We ran rev-vdW-DF2 on lutetium oxychloride (LuOCl) in P4/nmm and found that its calculated density is 7.84 g/cc and its signed distance to the hull of all other phases (positive above) is 54 meV atom⁻¹.

We ran DFT-r2SCAN on the hafnium zirconium carbide HfZr3C2 in P63/mmc and found that its net magnetization is 0.0 μB per atom.